Calculated properties

ilmenite-type calcium tin oxide, -1% equibiaxial strain in (0001) | PBEsol (remark: without LO-TO splitting) | highest zone-center phonon frequency: 611 cm-1
cubic MgHfIrZn (space group F-43m), in the unit cell of MgTiIrZn | r2SCAN (remark: without LO-TO splitting) | highest zone-center phonon frequency: 326 cm-1